{"compound": "cubic Mo (molybdenum)", "space_group": "Im-3m", "system": "nitrogen atoms inserted at random interstitial positions, 12.0 per 100 lattice sites", "method": "PBEsol", "ρ [g cm⁻³]": 10.1, "ΔV/V_0 vs. the defect-free crystal with equal site count (uncertainty ≥ 0.5 percentage points) [%]": 5.8}
{"compound": "gaseous HfF3(NH2)", "system": "name: amidotrifluorohafnium", "method": "B2GP-PLYP-D3(BJ)//ωB97X-D3(BJ)", "remark": "not checked against measurements", "IE_v [eV]": 10.58, "IE_ad [eV]": 9.94, "electron affinity E(optimized neutral) − E(optimized anion) [eV]": 0.08, "anion VDE [eV]": 1.65}